Simulation summary

When C2H7IN6 in Pna21 is calculated with r2SCAN+rVV10, the per-atom electron population of the occupied C(2p) states is 2.4, the mean energy of the filled carbon 2p states measured from the valence band edge is -6.11 eV, the per-atom electron population of the occupied H(1s) states is 0.5, the mean energy of the filled hydrogen 1s states measured from the valence band edge is -6.89 eV, the per-atom electron population of the occupied N(2p) states is 3.1 and the mean energy of the filled nitrogen 2p states measured from the valence band edge is -5.72 eV.

When the 121Sb Mössbauer spectrum of Y4Sb2PS in P2/m is calculated with r2SCAN+rVV10, the ⟨δ⟩ relative to InSb is 1.55 mm/s.

We ran r2SCAN on LaPdAl4 in Pmma and found that its interband ε2 averaged over 800–2500 nm is 35.

We ran r2SCAN+rVV10 shifted to the HSE06 gap on WMoTe₂Se₂ in P3m1 and found that its zero-frequency electronic refractive index is 3.71, its ε_inf is 13.7, its n at 589 nm is 4.67, its long-wavelength Δn is 0.765, its 589 nm birefringence is 1.336 and its threshold energy for direct absorption of 1 per micrometer is 1.55 eV.

We ran r2SCAN + spin-orbit coupling on KNa₂NpO₅ in Immm and found that its spin splitting ΔEVB is 0.00 meV, its valence-band linear Rashba/Dresselhaus spin-splitting coefficient is 0.00 eV Å, its conduction band spin-splitting energy is 0.00 meV and its conduction-band spin-splitting coefficient α is 0.00 eV Å.

We ran r2SCAN on Y₂Rh₅CuSi₂ in P4/mbm and found that its CIELAB lightness L* is 80, its colour parameter a* is 1, its b* coordinate in CIELAB colour space is 10 and its CIELAB chroma C* is 10.

We ran r2SCAN on La₂NiGa₇ in P-4m2 and found that its ⟨q_Bader⟩(La) is 1.45 e, its ⟨q_Bader⟩(Ni) is -0.54 e and its ⟨q_Bader⟩(Ga) is -0.34 e.

We ran r2SCAN+U on LiBaTiF₆ in C2/c and found that its enthalpy of formation is -3.75 eV per atom.

When Cs4PbO3 in P21 is calculated with r2SCAN+rVV10, the enthalpy of formation is -1.36 eV per atom.

We ran r2SCAN on MnSc₂S₄ in C2/m and found that its density of states effective mass for electrons is 1.3 m_e, its effective DOS Nc (T = 300 K) is 3.8e+19 cm^-3, its E(next same-spin CB) − E(lowest CB) is 0.29 eV, its effective mass (holes) is 1.9 m_e, its hole DOS mass mdh is 4.2 m_e and its effective density of states for holes at room temperature is 2.2e+20 cm^-3.

We ran r2SCAN on Na₂BaPu₂O₇ in I4/mmm and found that its shortest Pu–O bond length is 2.00 angstrom, its shortest Na–O bond length is 2.31 angstrom and its shortest Ba–O bond length is 2.93 angstrom.

We ran r2SCAN+rVV10 on Y2CuSb4 in P-4m2 and found that its bulk elastic modulus is 75 GPa.

When Al2(B3O7)(OH) in Pnma is calculated with r2SCAN, the electric field gradient Vzz at Al is -1.01 ×10²¹ V/m², the Al quadrupolar asymmetry parameter ηQ is 0.50, the unsigned quadrupole coupling constant (QCC) of Al is 3.57 MHz, the maximum aluminum nuclear quadrupole resonance (NQR) frequency is 1.02 MHz, the electric field gradient Vzz at H is 4.07 ×10²¹ V/m² and the H quadrupolar asymmetry parameter ηQ is 0.02.

We ran HSE06 on Ba₂NpVO₆ in Fm-3m and found that its theoretical direct band gap is 1.93 eV.

We ran r2SCAN on TiW3N4 in Pm-3m and found that its unscreened Drude plasma energy is 8.62 eV, its lowest plasmon excitation energy is 17.62 eV, its −Re(ε)/Im(ε) at a wavelength of 633 nm is 3.9, its solar absorptance αs (opaque) is 10 %, its T_vis of a 10 nm film is 25 % and its interband ε2 averaged over 800–2500 nm is 54.

When LaCo2In5 in Immm is calculated with r2SCAN, the La 5d partial density of states at the Fermi level per eV per La atom is 0.28, the La 4f partial density of states at the Fermi level per eV per La atom is 0.11, the Co 3d partial density of states at the Fermi level per eV per Co atom is 0.97, the In 5s partial density of states at the Fermi level per eV per In atom is 0.032 and the In 5p partial density of states at the Fermi level per eV per In atom is 0.21.

When BaAs in C2/m is calculated with r2SCAN+rVV10, the electron band mass is 0.69 m_e.

We ran r2SCAN on CsK2RhO4 in I-42m and found that its enthalpy of formation is -1.22 eV per atom.

We ran r2SCAN on PtAgAu₄ in Cmc2₁ and found that its unscreened Drude plasma energy is 6.59 eV, its minimum principal-axis bare plasma energy ħω_p,min is 6.12 eV, its lowest plasmon excitation energy is 22.45 eV, its −Re(ε)/Im(ε) at a wavelength of 633 nm is 0.73, its solar absorptance αs (opaque) is 30 % and its T_vis of a 10 nm film is 32 %.

When Ti₅Sb₃S in P6₃/mcm is calculated with r2SCAN, the unscreened Drude plasma energy is 2.49 eV, the minimum principal-axis bare plasma energy ħω_p,min is 2.11 eV, the lowest plasmon excitation energy is 18.52 eV, the solar absorptance αs (opaque) is 45 %, the T_vis of a 10 nm film is 29 % and the hyperbolic window width is 0.00 eV.

When Tl₂U₂O₇ in C2/m is calculated with r2SCAN, the enthalpy of formation is -2.64 eV per atom.

When TlIBr₃ in P-1 is calculated with r2SCAN+rVV10, the per-atom electron population of the occupied Tl(6s) states is 2.0, the mean energy of the filled thallium 6s states measured from the valence band edge is -3.54 eV, the per-atom electron population of the occupied Tl(6p) states is 0.8, the per-atom electron population of the occupied I(5p) states is 4.4, the mean energy of the filled iodine 5p states measured from the valence band edge is -3.32 eV and the per-atom electron population of the occupied Br(4p) states is 5.3.

We ran r2SCAN on Ti4GaSiC2 in P-6m2 and found that its per-atom electron population of the occupied Si(3p) states is 2.9, its EF-referenced center of mass of the occupied Si 3p partial DOS is -3.22 eV, its per-atom electron population of the occupied C(2p) states is 3.3 and its EF-referenced center of mass of the occupied C 2p partial DOS is -3.53 eV.

We ran r2SCAN + spin-orbit coupling on LaTiO₂N (LTON) in I2₁2₁2₁ and found that its spin splitting ΔEVB is 14 meV, its conduction band spin-splitting energy is 6 meV and its conduction-band spin-splitting coefficient α is 0.14 eV Å.